Simulation summary

Within PBEsol on HSE06 geometries, Cu_Si in α-quartz silicon dioxide [P3221, No. 154] (charge -2, spin 1/2, about C2 symmetry, nucleus: Cu with 4 O at 1.87 to 1.93 Å, part of the defect and with the most spin) (remark: transition-metal guests' couplings missed their lab check; the orbital term is left out, and may be large) is found to have a dipolar ⁶³Cu hyperfine coupling A_dip (A∥ = A_iso + 2A_dip) of -228 MHz.